Calculated properties

Pd5Se2 [C2/c, No. 15]
functional: GGA-PBEsol
elastic Debye temperature θ_D: 224.3 K